Computed values

According to r2SCAN+D4, triclinic H7P3O5Cl2 in P1 has a D_calc of 1.75 g/cm^3 and a decomposition energy ΔE_d (compound minus competing phases) of 86 meV atom⁻¹.
According to GGA-PBE, orthorhombic Li5FeO4 (lithium iron oxide) in Aea2 has a D_calc of 2.61 g/cm^3, a decomposition energy ΔE_d (compound minus competing phases) of -7 meV atom⁻¹ and an energy of cohesion of 4.31 eV/atom.
At the r2SCAN+rVV10 level, orthorhombic RbNaTe3 (rubidium sodium telluride) in Cmc21 shows a D_calc of 4.59 g/cm^3, a decomposition energy ΔE_d (compound minus competing phases) of 50 meV atom⁻¹ and an energy of cohesion of 2.63 eV/atom.
At the r²SCAN level, Mn3FeGaS6 in P3m1 shows a D_calc of 3.77 g/cm^3, a decomposition energy ΔE_d (compound minus competing phases) of 33 meV atom⁻¹ and an energy of cohesion of 4.07 eV/atom.